First-principles data

When a Ga atom (bonded to 5 O at 1.83 to 2.17 Å) in amorphous InGaZnO4 (cooled at 270 K/ps) (defect-free, quenched sample 1) is calculated with r2SCAN with semicore states (remark: such values missed their lab check; a learned potential made the glass), the quadrupole coupling C_Q of ⁷¹Ga is -17.7 MHz.